DFT results

formula	symmetry	case	theory	remark	result
Al₅Pt₄Rh	#83	-	DFT (PBEsol)	without LO-TO splitting	highest Γ-point phonon frequency 356 cm-1
Zn₂Cd₃SeTe₄	#160	-	PET-OMat-S (machine-learned potential)	-	bulk modulus B 38 GPa
Ag₂TeI₄	#87	ε_biax = +1.6% in the (100) plane	v2-sregTM	-	calculated Eg 1.8 eV
La₃Ca₃AsP₂S₃	#8	-	HISS	-	polycrystalline longitudinal elastic wave velocity vl 5.402 km s⁻¹; aggregate shear-wave velocity VS 3.191 km s⁻¹; elastic Debye temperature θD 354.4 K